{"formula": "Ru₃Rh₃Co intermetallic", "sg": "R3m", "case": "(112̄0) surface, 5.3 Å film", "xc": "DFT-r2SCAN", "E_surf [J/m2]": 2.7}
{"formula": "Rh₂NiAl₄ intermetallic", "sg": "R3̄m", "case": "(112̄0) surface, 10.3 Å film", "xc": "DFT-PBEsol", "E_surf [J/m2]": 1.9}
{"formula": "UPb₂ intermetallic", "sg": "Cmmm", "case": "(100) surface, 6.7 Å film", "xc": "DFT (LDA)", "remark": "doubtful: it includes the strain energy of another functional's geometry", "E_surf [J/m2]": 0.8}
{"formula": "nickel arsenide Ni₂As", "sg": "Fm3̄m", "case": "(111) surface, 9.3 Å film", "xc": "DFT-PBEsol", "E_surf [J/m2]": 1.0}
{"formula": "BCaSi", "sg": "P6̄m2", "case": "(112̄0) surface, 8.8 Å film", "xc": "PET-OMat-S (machine-learned potential)", "E_surf [J/m2]": 1.4}
{"formula": "Y5Cu4Ga", "sg": "P4/mmm", "case": "(110) surface, 4.9 Å film", "xc": "DFT-PBEsol", "E_surf [J/m2]": 1.2}
{"formula": "Sr2RuCuO6", "sg": "I4/m", "case": "(100) surface, 7.9 Å film", "xc": "DFT-PBEsol", "E_surf [J/m2]": 0.8}
{"formula": "bismuth selenide", "sg": "P2₁/m", "case": "(100) surface, 7.2 Å film", "xc": "DFT-r2SCAN", "E_surf [J/m2]": 0.1}
{"formula": "Ba4AsP", "sg": "P4/mmm", "case": "(101) surface, 13.2 Å film", "xc": "r2SCAN+D3(BJ)", "E_surf [J/m2]": 0.5}
{"formula": "AlAs₄Ga₄Sb", "sg": "R3m", "case": "(112̄0) surface, 8.1 Å film", "xc": "DFT-HSE06", "E_surf [J/m2]": 0.6}
{"formula": "silver gold sulfide AgAuS₂", "sg": "C2/m", "case": "(010) surface, 5.4 Å film", "xc": "DFT-r2SCAN", "E_surf [J/m2]": 1.1}
{"formula": "ZrPt₄Pd intermetallic", "sg": "Cmcm", "case": "(010) surface, 5.9 Å film", "xc": "r2SCAN+SOC", "remark": "doubtful: it includes the strain energy of another functional's geometry", "E_surf [J/m2]": 2.3}
{"formula": "Au6In3Sb2", "sg": "P21/c", "case": "(010) surface, 11.3 Å film", "xc": "TM", "remark": "doubtful: it includes the strain energy of another functional's geometry", "E_surf [J/m2]": 0.6}
{"formula": "yttrium tin nitride Y₂SnN", "sg": "P6₃/mmc", "case": "(101̄0) surface, 15.1 Å film", "xc": "PET-OMat-S (machine-learned potential)", "E_surf [J/m2]": 1.1}
{"formula": "zirconium titanium vanadium carbide ZrTi₃V₂C₆", "sg": "C2/m", "case": "(100) surface, 13.7 Å film", "xc": "DFT-r2SCAN", "E_surf [J/m2]": 3.6}
{"formula": "MgZrPdAg intermetallic", "sg": "F4̄3m", "case": "(110) surface, 18.6 Å film", "xc": "DFT-HSE06", "remark": "doubtful: it includes the strain energy of another functional's geometry", "E_surf [J/m2]": 1.2}
{"formula": "W4Mo", "sg": "I4/m", "case": "(100) surface, 7.0 Å film", "xc": "DFT-r2SCAN", "E_surf [J/m2]": 3.9}
{"formula": "Ca₂Ga₃Al intermetallic", "sg": "Cm", "case": "(010) surface, 9.0 Å film", "xc": "r2SCAN+D3(BJ)", "E_surf [J/m2]": 1.2}
{"formula": "In2Sn", "sg": "C2/m", "case": "(100) surface, 10.0 Å film", "xc": "DFT-PBEsol", "E_surf [J/m2]": 0.5}
{"formula": "rubidium cadmium fluoride Rb₂CdF₄", "sg": "I4/mmm", "case": "(001) surface, 20.7 Å film", "xc": "PBEsol+D3", "E_surf [J/m2]": 0.3}
{"formula": "MoPt₅Cu₄ intermetallic", "sg": "P4/mmm", "case": "(101) surface, 8.2 Å film", "xc": "DFT-r2SCAN", "E_surf [J/m2]": 2.1}
{"formula": "VMo2B2", "sg": "P4/mbm", "case": "(101) surface, 6.9 Å film", "xc": "DFT-PBEsol", "E_surf [J/m2]": 3.9}
{"formula": "yttrium scandium nitride YSc₂N₃", "sg": "P4/nmm", "case": "(100) surface, 9.8 Å film", "xc": "vdW-DF-cx", "remark": "doubtful: it includes the strain energy of another functional's geometry", "E_surf [J/m2]": 2.6}
{"formula": "cesium ytterbium chloride Cs₂YbCl₄", "sg": "I4/mmm", "case": "(100) surface, 10.6 Å film", "xc": "DFT-HSE06", "E_surf [J/m2]": 0.2}